First-principles data

r2SCAN run on Ni replacing Si at the coincidence heterointerface of the tetragonal polymorph of WSi2, (110) face, and the Ti-terminated (111) face of TiN, most stable site, solute coverage 1 atom per 0.71 nm², 4:9 coincidence cell, 0.2° rotation, TiN strained 1.2% and 0.4% (remark: an idealized interface, with no sites tried inside the TiN) finished: nearest Si neighbor distance of the Ni solute = 2.40 Å, nearest Ti neighbor distance of the Ni solute = 2.56 Å, nearest W neighbor distance of the Ni solute = 2.66 Å, net Bader charge of the Ni solute = -0.59 e, m_Hirshfeld of the Ni solute = 0.00 μB, atomic volume of the Ni solute (Voronoi) = 13.8 Å3